Q: What does WC give for intermetallic AgGaAl5 (space group No. 123) (remark: doubtful)?
A: The DOS within ~0.2 eV of E_F is 0.380 states/eV per atom.

Q: What does r2SCAN give for intermetallic CaNiPb (space group No. 129)?
A: The DOS within ~0.2 eV of E_F is 0.755 states/eV per atom.

Task: estimate the r2SCAN result for TeS3 (space group No. 167).
Answer: DOS within ~0.2 eV of E_F 0.573 states/eV per atom

Q: What does v2-sregTM give for In4NAs3 (space group No. 38) (biaxially strained by -0.75% in the (001) plane)?
A: The DOS within ~0.2 eV of E_F is 0.145 states/eV per atom.

Task: estimate the HISS result for intermetallic MnCuAl2 (space group No. 123).
Answer: DOS within ~0.2 eV of E_F 0.246 states/eV per atom, spin polarisation in the vicinity of the Fermi level -22.39 % and maximum site-projected spin moment 4.015 μB

Q: What does SOGGA give for trigonal barium disilicide (space group No. 164) (biaxially strained by +1.5% in the (10-10) plane, cell otherwise fixed)?
A: The DOS within ~0.2 eV of E_F is 0.396 states/eV per atom, the avg. Fermi velocity v_F is 5.885 10⁵ m/s, the total energy per atom referenced to zero strain is 4.709 meV/atom and the half-trace of the in-plane stress tensor (compression negative) is 1.959 GPa.

Q: What does LAK give for intermetallic Nb3Cu (space group No. 223)?
A: The DOS within ~0.2 eV of E_F is 1.308 states/eV per atom.

Q: What does PBEsol give for intermetallic TiRh5 (space group No. 65)?
A: The DOS within ~0.2 eV of E_F is 1.056 states/eV per atom, the arithmetic mean of the Voigt and Reuss shear moduli is 148.7 GPa, the modulus of elasticity (Hill average) is 376.7 GPa, the ν_H is 0.267, the polycrystalline longitudinal sound velocity is 6.408 km/s and the transverse acoustic velocity v_T in polycrystalline form is 3.613 km/s.

Q: What does LDA give for VCrIr3Mn3 (space group P-6m2)?
A: The DOS within ~0.2 eV of E_F is 1.301 states/eV per atom.

Q: What does vdW-DF2 give for Ba3GeN (space group No. 221) (lattice parameters set to Ba3SnN values)?
A: The DOS within ~0.2 eV of E_F is 1.583 states/eV per atom.

Q: What does HSE12s give for L10 VPt (biaxially strained by +4.5% in the (100) plane)?
A: The DOS within ~0.2 eV of E_F is 0.503 states/eV per atom, the avg. Fermi velocity v_F is 6.292 10⁵ m/s, the total energy per atom referenced to zero strain is 103.9 meV/atom and the half-trace of the in-plane stress tensor (compression negative) is 24.36 GPa.

Q: What does LDA give for Ba4AgAs (space group P2/m)?
A: The DOS within ~0.2 eV of E_F is 1.078 states/eV per atom.

Task: estimate the PBEsol result for MnNi3Ga2 (space group P-3m1) (+1.5% biaxial strain in the (0001) plane).
Answer: DOS within ~0.2 eV of E_F 0.606 states/eV per atom, spin polarisation in the vicinity of the Fermi level -27.34 %, maximum site-projected spin moment 3.325 μB, total energy per atom referenced to zero strain 6.072 meV/atom and half-trace of the in-plane stress tensor (compression negative) 5.332 GPa

Q: What does rMS-RPBEl give for intermetallic NbAl2Mn3 (space group No. 123) (lattice parameters set to HfAl2Mn3 values)?
A: The DOS within ~0.2 eV of E_F is 0.700 states/eV per atom, the spin polarisation in the vicinity of the Fermi level is -10.20 % and the maximum site-projected spin moment is 3.464 μB.

Q: What does LDA give for TaV3CN3 (space group No. 99) (lattice parameters set to TaNb3CN3 values)?
A: The DOS within ~0.2 eV of E_F is 0.824 states/eV per atom, the spin polarisation in the vicinity of the Fermi level is 8.01 % and the maximum site-projected spin moment is 1.231 μB.

Task: estimate the WC result for Nb2Ti2CN (space group No. 6) (lattice parameters set to Hf2Ti2CN values).
Answer: DOS within ~0.2 eV of E_F 0.521 states/eV per atom

Q: What does rMS-RPBEl give for intermetallic NbMnFe (space group No. 74)?
A: The DOS within ~0.2 eV of E_F is 1.193 states/eV per atom.

Task: estimate the N12-SX result for intermetallic CaAg2In (space group No. 225) (under 1.5 GPa pressure).
Answer: DOS within ~0.2 eV of E_F 0.335 states/eV per atom and avg. Fermi velocity v_F 9.912 10⁵ m/s

Q: What does r²SCAN+SOC give for rubidium radium fluoride (RbRaF6) (space group No. 200) (+2% [001] uniaxial strain)?
A: The DOS within ~0.2 eV of E_F is 1.324 states/eV per atom, the total energy per atom referenced to zero strain is 0.314 meV/atom and the axial stress under uniaxial loading (tensile positive) is 0.197 GPa.

Task: estimate the HSE06 result for SnSiGe2 (space group No. 156) (biaxially strained by +2% in the (0001) plane).
Answer: DOS within ~0.2 eV of E_F 0.021 states/eV per atom

Q: What does rev-vdW-DF2 give for Mn2Fe3 (space group C2/m)?
A: The DOS within ~0.2 eV of E_F is 1.461 states/eV per atom, the spin polarisation in the vicinity of the Fermi level is 45.24 % and the maximum site-projected spin moment is 1.995 μB.

Q: What does LDA give for intermetallic Y3IrPd2Al3 (space group No. 189)?
A: The DOS within ~0.2 eV of E_F is 0.670 states/eV per atom.

Q: What does LDA give for Ge2SSeTe2 (space group No. 156)?
A: The DOS within ~0.2 eV of E_F is 0.593 states/eV per atom.

Task: estimate the r²SCAN+SOC result for intermetallic LaPd (space group No. 63).
Answer: DOS within ~0.2 eV of E_F 0.750 states/eV per atom and avg. Fermi velocity v_F 5.065 10⁵ m/s

Task: estimate the LAK result for NbW5 (space group P-3m1).
Answer: DOS within ~0.2 eV of E_F 0.320 states/eV per atom

Q: What does LDA give for intermetallic Mo2Ru (space group No. 139)?
A: The DOS within ~0.2 eV of E_F is 1.223 states/eV per atom and the avg. Fermi velocity v_F is 4.234 10⁵ m/s.

Task: estimate the r2SCAN result for Ni3Ag2Bi (space group P-6m2).
Answer: DOS within ~0.2 eV of E_F 0.812 states/eV per atom

Q: What does SCAN give for intermetallic Co3Al (space group No. 225)?
A: The DOS within ~0.2 eV of E_F is 0.763 states/eV per atom, the avg. Fermi velocity v_F is 3.646 10⁵ m/s, the spin polarisation in the vicinity of the Fermi level is -60.23 % and the maximum site-projected spin moment is 2.073 μB.

Q: What does WC+SOC give for scandium zinc gallium silicide (ScZnGaSi) (space group No. 47)?
A: The DOS within ~0.2 eV of E_F is 0.394 states/eV per atom and the avg. Fermi velocity v_F is 6.527 10⁵ m/s.

Q: What does r²SCAN+SOC give for Ga2Se2Te (space group No. 166) (lattice parameters set to Sb2Se2Te values)?
A: The DOS within ~0.2 eV of E_F is 0.444 states/eV per atom.

Task: estimate the HSE06 result for barium lutetium selenide (BaLu2Se3) (space group No. 164).
Answer: DOS within ~0.2 eV of E_F 0.361 states/eV per atom

Task: estimate the AM05 result for intermetallic YZrLi2 (space group No. 225).
Answer: DOS within ~0.2 eV of E_F 1.390 states/eV per atom and avg. Fermi velocity v_F 2.271 10⁵ m/s